DFT results

## bixbyite In2O3, Al atom occupying an In lattice site, charge state 0, S6 symmetry
PBEsol at r2SCAN's lattice results
average distance between the defect Al atom and 6 neighboring O atoms: 1.987 Å